## SrCa3Mg8 in P3m1, trigonal, Na at the Ca position (Na_Ca) (next to 1 Ca, 12 Mg and 3 Sr), on 1 of 9 sublattice sites
GGA-PBE results
density of states N(E) averaged over approximately E_F ± 0.4 eV: 0.680 states/eV per atom

## YScInN3 in Imm2, orthorhombic, (010)-oriented surface, 7.0 Å thin film
GGA-PBEsol results
electron affinity χ: 2.79 eV

## TiNiSi4 in R-3m, rhombohedral, (11-20)-oriented surface, 5.5 Å thin film
GGA-PBEsol results
workfunction: 4.69 eV

## GaAlBi2 in P3m1, Si substituting for Ga, under +2% of biaxial strain in the (0001) plane, 25% Si
PBE+D3 results
density of states N(E) averaged over approximately E_F ± 0.4 eV: 0.202 states/eV per atom

## Al3PAs2 in I-4m2, tetragonal
PET-OMAD-S (machine-learned potential) results
bulk modulus: 72 GPa

## 3R-molybdenum diselenide
rev-vdW-DF2 results
volume: 20.5 Å3/atom

## Cs2PbGeI6 in Pmc21, orthorhombic
MS2 results
remark: doubtful: it includes the strain energy of another functional's geometry
formation energy from the elements: -1.05 eV atom⁻¹

## InGaS2 in P63mc, hexagonal, isolated sheet, layer number N = 1
DFT-LDA results
remark: doubtful
electron affinity χ: 4.94 eV